Computed values

H2* dissociation to 2 H* on Ru(10-15) pre-covered with 11.8 O atoms/nm² (supercell area of 1.35 nm²) was studied in r2SCAN+rVV10//rev-vdW-DF2 (remark: not checked against measurements; the search may have missed a lower arrangement of the layer), where its energy of reaction with all species adsorbed separately equals 0.20 eV.

Within ωB97M-V//r2SCAN+rVV10 with a CCSD(T) cluster correction, the etch step (*CH2)(*O)2SiF + H(g) → (*O)2SiF• + *CH3 (H• breaking the Si-C back bond, from the C side; CH2 in place of one of the site's O neighbours) on hydroxylated α-cristobalite SiO2(101) with 4.9 single silanols per nm² (1.63 nm² supercell) (remark: not checked against measurements; the product probably lies well above its usual form) is found to have a product energy with respect to the separated reactants of 0.22 eV.

The reaction RuCp2 → Ru(C5H5)* + C5H5* (dissociative adsorption) on uncovered Pt(111) surface (1.07 nm² supercell) was studied in r2SCAN+rVV10 (remark: not checked against measurements; its electronic state is in doubt), where its E_rxn (product vs. separated reactants) equals -2.68 eV and its ΔE_rxn from the separated reactants to the product, at the most favourable site found equals -2.80 eV.

SiHCl2* → SiCl2* + H* on the Mo/Si-terminated (110) surface of tetragonal MoSi2 was studied in RPBE//rev-vdW-DF2 (remark: not checked against measurements), where its energy of reaction with all species adsorbed separately equals -0.07 eV.

Within r2SCAN+rVV10, the reaction H(g) + CH3* → CH4(g) (abstraction by a radical) at a surface Si atom at a step's edge on otherwise H-covered 4H-SiC(000-1) with bilayer steps (a neighbouring Si bears H, 2.62 nm² cell) (remark: not checked against measurements) is found to have an energy change on going from the separated reactants to the separated products of -1.15 eV.

the reaction SiHI2* → SiI2* + H* on Ni/Si-terminated NiSi(010) (axes b < a < c) was studied in r2SCAN+rVV10//rev-vdW-DF2 (remark: not checked against measurements; a bond is so stretched that an adsorbate may be little more than its pieces), where its energy of reaction with all species adsorbed separately equals -1.01 eV.

The reaction [C2H2N3]* + HfCp(NMe2)3 → NMe2* + [C2H2N3]Hf(C5H5)(NMe2)2 (HfCp(NMe2)3 = (cyclopentadienyl)tris(dimethylamido)hafnium) at a full inhibitor layer of 1,2,4-triazole (bound by triazole + NH2* → C2H2N3* + NH3; 3.4 per nm²) on amorphous Si3N4 with 4.3 NH2 and 4.3 NH per nm² (1.16 nm² cell) was studied in optB88-vdW//r2SCAN+rVV10 (remark: not checked against measurements; its edge-sharing tetrahedra may be unusually reactive; one patch of a glass that a learned potential made; the slab has a lower form), where its energy of the adsorbed products relative to the separated reactants equals -1.99 eV.

Within rev-vdW-DF2, the reaction CH2OH* → HCHO* + H* on Al-terminated RuAl(100) (remark: not checked against measurements) is found to have an energy of reaction with all species adsorbed separately of -0.28 eV.

Within rev-vdW-DF2, the reaction N(CH3)2* → CH3NCH2* + H* on Hf/N-terminated HfN(100) (remark: not checked against measurements; the program warned about an electronic state) is found to have an energy of reaction with all species adsorbed separately of 0.17 eV.

Within ωB97M-V//r2SCAN+rVV10, the reaction Ge-H* + Ge2H6 → Ge-GeH2(GeH3)* + H2 on Ge(100)-(2×1), with one H on each dimer atom (1.28 nm² cell) (remark: not checked against measurements) is found to have an energy of the adsorbed products relative to the separated reactants of -0.64 eV, a ΔE_r for non-interacting reactants going to non-interacting products of -0.61 eV and a desorption energy of the gaseous by-product of 0.03 eV.

the reaction CNC(CH3)NC* → CNC(CH2)NC* + H* on Rh(111) precovered with 9.9 O per nm² (1.01 nm² cell) was studied in optB88-vdW//rev-vdW-DF2 (remark: not checked against measurements; the layer rearranges into a higher form than its reference, and a lower one may exist; the search may have missed a lower arrangement of the layer), where its energy of reaction with all species adsorbed separately equals 1.11 eV.

Within optB88-vdW//r2SCAN+rVV10, the reaction Hf(NMe2)4 → C8H23HfN4* + H* (by C-H scission; Hf(NMe2)4 = tetrakis(dimethylamido)hafnium) at a full inhibitor layer of acetic acid (bound by AcOH → C2H3O* + O* + ½ H2; 3.9 per nm²) on bare Mo(110) slab (surface cell area 1.54 nm²) (remark: not checked against measurements; a product has no bond to the surface, and might desorb) is found to have an energy of the adsorbed products relative to the separated reactants of -0.50 eV.

Within HSE06-D3(BJ)//r2SCAN+rVV10, the reaction [C4H10O3P]* + Ru(tmm)(CO)3 → [C4H10O3P]Ru(tmm)(CO)2* + CO (Ru(tmm)(CO)3 = tricarbonyl(trimethylenemethane)ruthenium) at a full inhibitor layer of butylphosphonic acid (bound by BuPO3H2 + OH* → PC4H10O3* + H2O; 1.4 per nm²), less one molecule per cell, on W native oxide, modeled as a-WO3 with 4.1 OH/nm² (surface cell area 1.46 nm²) (remark: not checked against measurements; one patch of a glass that a learned potential made) is found to have an energy of the adsorbed products relative to the separated reactants of 1.01 eV and a ΔE_r for non-interacting reactants going to non-interacting products of 1.27 eV.

Within optB88-vdW//rev-vdW-DF2, the surface reaction CH3CHCHC* → CH2CHCHC* + H* on the Al-terminated γ-TiAl(110) surface (remark: not checked against measurements) is found to have an energy of reaction with all species adsorbed separately of -0.16 eV.

Within HSE06-D3(BJ)//r2SCAN+rVV10, the reaction O-H* + O-GaEt2* → (O)2GaEt* + C2H6 (later ligand exchange; following O-H* + GaEt3 → O-GaEt2* + C2H6; the grafted Ga is bonded to one O and one OH of the surface) on hydroxylated wurtzite ZnO(0001) surface with a bridging OH density of 5.6 nm⁻² (1.08 nm² supercell) (remark: not checked against measurements; may be largely strain; the polar slab has an unscreened field) is found to have an energy of reaction to the separated products of 0.91 eV, a surface reaction energy excluding product desorption of 0.55 eV and a desorption energy of the gaseous product of 0.36 eV.

Within rev-vdW-DF2, the dissociation of adsorbed Al(CH3CH(CH2)CH3)(Me-amd) into Al(CH3CH(CH2)CH3)* and Me-amd* on Al/Rh-terminated RhAl(110) (Me-amd: N,N'-dimethylacetamidinate) (remark: this method puts whole depositions too far uphill) is found to have an energy of reaction with all species adsorbed separately of 0.27 eV.

the reaction Mo(N(CH3)2)(NH2)* → Mo(N(CH3)2)(NH)* + H* on Mo/N-terminated β-Mo2N(001) was studied in r2SCAN+rVV10//rev-vdW-DF2 (remark: this method puts whole depositions too far uphill), where its energy of reaction with all species adsorbed separately equals -0.04 eV.

Within RPBE//rev-vdW-DF2, the decomposition of Al(N(CH3)2)2* to Al(N(CH3)2)* and N(CH3)2* on the Al/Sc-terminated (111) surface of Al3Sc (remark: this method puts whole depositions too far uphill) is found to have an energy of reaction with all species adsorbed separately of 0.24 eV.

Within RPBE//rev-vdW-DF2, the dissociation of adsorbed AlH2F into adsorbed AlHF and H on W(110) (remark: this method puts whole depositions too far uphill) is found to have an energy of reaction with all species adsorbed separately of -0.17 eV.

The reaction H* + H* → H2(g) (recombinative desorption; both atoms leave one Si atom) with both atoms from the first of two neighbouring top atoms that aren't dimerised (SiH-H and SiH-H) on H-covered Si(001)-2×1, strained by +1.5% in its plane (2.44 nm² supercell) was studied in RPBE//r2SCAN+rVV10 (remark: not checked against measurements), where its energy of reaction to the separated products equals 1.39 eV and its surface reaction energy excluding product desorption equals 1.77 eV.

the dissociation of adsorbed COOH into adsorbed CO2 and H on Ir(211) was studied in rev-vdW-DF2 (remark: not checked against measurements), where its energy of reaction with all species adsorbed separately equals -0.02 eV.

Within RPBE//r2SCAN+rVV10, the reaction Hf(MeCp)2Me(OMe) → C14H19HfO* + H* (by C-H scission, with the H going to the surface's N; Hf(MeCp)2Me(OMe) = methoxo(methyl)bis(methylcyclopentadienyl)hafnium) on bare TiN(100) slab (surface cell area 1.16 nm²) (remark: not checked against measurements) is found to have an energy of the adsorbed products relative to the separated reactants of 2.29 eV.

Within r2SCAN+rVV10//rev-vdW-DF2, the reaction AlH(CH3)Cl* → Al(CH3)Cl* + H* on Al/Co-terminated CoAl(110) (remark: this method puts whole depositions too far uphill; the slab's lower magnetic state isn't used) is found to have an energy of reaction with all species adsorbed separately of -0.24 eV.

cleavage of hydrogen from surface-bound SiH2Cl2, with SiHCl2 and H both staying adsorbed, on TaSi2(10-12) terminated by silicon was studied in RPBE//rev-vdW-DF2 (remark: not checked against measurements), where its energy of reaction with all species adsorbed separately equals -0.33 eV.

the dissociation of adsorbed CHNH2 into adsorbed CNH2 and H on Cu(111) was studied in optB88-vdW//rev-vdW-DF2 (remark: not checked against measurements), where its energy of reaction with all species adsorbed separately equals 0.20 eV.

The reaction HfCl4 → HfCl3* + Cl* at a full inhibitor layer of butylamine (bound by BuNH2 + OH* → C4H10N* + H2O; 4.2 per nm²), less one molecule per cell, on amorphous HfO2 with 6.7 OH/nm² (surface cell area 1.19 nm²) was studied in HSE06-D3(BJ)//r2SCAN+rVV10 (remark: not checked against measurements; one patch of a glass that a learned potential made), where its energy of the adsorbed products relative to the separated reactants equals -2.10 eV.

The reaction Si-C + HF → Si-F + H-C of one molecule with one Si-C bond in hydrogenated amorphous silicon carbonitride (SiCN:H) with 39% H (modelled as Si36N22C28H54) (at one 1.85 Å bond picked as typical, with the attacked Si bonded to 1 H, 1 N and 2 C, and the leaving C to 1 H and 3 Si at angles of 106°, 110° and 116° to the bond) was studied in r2SCAN on r2SCAN+rVV10 geometries (remark: the same calculation in r2SCAN+rVV10 missed its lab check on reaction energies; the glass is a bond-switching model), where its energy of the product minus that of the free molecule plus the empty glass equals 0.27 eV.

The etch step *AlF + HF(g) → *AlF-F + H (on 1 O) (HF splitting its H-F bond) on non-crystalline Al2O3 bearing 7.2 fluorine atoms per nm² (at a site with one Al that starts bonded to F at 1.78, O at 1.80, O at 1.88, O at 1.88 and O at 1.88 Å, 1.11 nm² cell) was studied in RPBE//r2SCAN+rVV10 (remark: not checked against measurements; a surface atom is also pulled from its site; one patch of a glass that a learned potential made; one site of one small amorphous model; the surface is metastable, as it has a lower form), where its energy of reaction (infinitely separated reactants to product) equals -1.26 eV.

the loss of chlorine from Al(CH3CH(CH2)CH3)3Cl* to form Al(CH3CH(CH2)CH3)3* and Cl* on aluminum-terminated Al3Ta(110) was studied in rev-vdW-DF2 (remark: this method puts whole depositions too far uphill), where its energy of reaction with all species adsorbed separately equals 0.15 eV.

the decomposition SiF3CH3* → SiF2CH3* + F* over Si-terminated PtSi(011), indexed with b < a < c was studied in r2SCAN+rVV10//rev-vdW-DF2 (remark: not checked against measurements), where its energy of reaction with all species adsorbed separately equals -1.17 eV.

Within RPBE//rev-vdW-DF2, the TiSi2(131) surface step CHCHC(ad) → CCHC(ad) + H(ad) (Strukturbericht C54, Si/Ti-terminated, cell edges a < b < c) (remark: not checked against measurements) is found to have an energy of reaction with all species adsorbed separately of 0.34 eV.

The reaction [C2H3O2]* + Hf(NMe2)4 → NMe2* + [C2H3O2]Hf(NMe2)3* (Hf(NMe2)4 = tetrakis(dimethylamido)hafnium) at a full inhibitor layer of acetic acid (bound by AcOH + OH* → C2H3O2* + H2O; 4.5 per nm²), less one molecule per cell, on hydroxylated m-ZrO2(-111), bridging OH coverage 4.5 nm⁻² (surface cell area 1.33 nm²) was studied in optB88-vdW//r2SCAN+rVV10 (remark: not checked against measurements; in the adsorbed product the ligand only bridges to the surface), where its energy of the adsorbed products relative to the separated reactants equals -0.67 eV.